## titanium niobium germanide TiNbGe4 (space group F222), (110) surface, 4.3 Å slab
PBEsol results
work function: 4.4 eV

## Ge2Al2S5 (space group P-3m1), two-dimensional (2D) nanosheet, 2-layer slab
LDA results
remark: doubtful
work function: 5.6 eV

## Co (space group Fm-3m), (110) surface, 20.0 Å slab
PBEsol results
work function: 4.5 eV
experimental value: Co (fcc, Fm-3m): work function = 5 eV

## WMoTe4 (space group Pmn21), sheet, 2 layers
rev-vdW-DF2 results
work function: 4.7 eV

## RuP, (100) film, about 8 Å thick
r2SCAN results
work function: 5.0 eV

## Y2O2Te (space group I4/mmm), (100) surface, 9.7 Å slab
LDA results
work function: 3.6 eV

## RuCuAl (space group F-43m), (110) surface, 9.9 Å film
PW91 results
work function: 3.7 eV

## Pd-Ni-Bi compound PdNiBi2 (space group P-3m1), (11-20) surface, 8.5 Å slab
PBE results
work function: 4.3 eV

## V-Ni compound VNi2, thin film exposing the (001) face, ca. 8 Å thick, outermost nickel exchanged for platinum
LDA results
work function: 5.5 eV

## titanium tantalum sulfide TiTaS2 (space group Imm2), (100) surface, 9.8 Å slab
PBE results
work function: 3.8 eV

## lanthanum boride LaB6 (space group Pm-3m), (110) surface, 11.7 Å slab
r2SCAN results
work function: 5.0 eV
experimental value: work function = 2.5 eV (single crystal, (110) face, 298 K, clean, photoelectron spectroscopy)

## ordered Hf0.5Ti0.5Si, thin film exposing the (100) face, film thickness ~7 Å, plane indexed on the ordered lattice, V replacing the outermost Ti atoms
PBE results
work function: 4.0 eV

## Na-La-Ga compound NaLaGa8 (space group C2/m), (010) surface, 8.9 Å slab
PBE results
work function: 3.9 eV

## titanium niobium silicide TiNbSi4 (space group F222), (110) surface, 4.1 Å slab
PBEsol results
work function: 4.2 eV

## Co2NiSi6 (space group Immm), (100) surface, 7.5 Å film
PBE results
work function: 5.0 eV

## Ni2Cu3 (space group I4/mmm), (110) surface, 5.3 Å film
PBEsol results
work function: 4.9 eV